[Ni(H3SiO4)2(H2O)4] dissolved in water (octahedral, triplet, ligand bound by 1 O and 1 OH, protonated at O ×5 and coordinated O; ligand, in any protonation state: silicate) was studied in ωB97M-V/SMD//B3LYP-D4 with no outer waters, where its HOMO energy equals -10.137 eV, its E_LUMO (possibly a diffuse state) equals 0.452 eV, its ΔG_solv (implicit solvent) equals -264.2 kJ/mol and its molecular dipole moment equals 22.40 D.